Calculated properties

| Crystal | Case | Theory | Remark | Transition level above valence band of amorphous InGaZnO4 (-1/-2) [eV] | Transition level below conduction band of amorphous InGaZnO4 (-1/-2) [eV] | Transition level above valence band of amorphous SiO2 (-1/-2) [eV] | Transition level below conduction band of amorphous SiO2 (-1/-2) [eV] |
|---|---|---|---|---|---|---|---|
| Zn on Si's site near the interface of amorphous SiO2 on amorphous InGaZnO4 | 0.5 Å into the amorphous SiO2 from interface 2, at a site bonded to 4 O | HSE | one site in one model; includes a wider rearrangement of the stack; not converged with the cell's size; this method missed its lab check | 1.45 | 1.18 | 2.57 | 4.90 |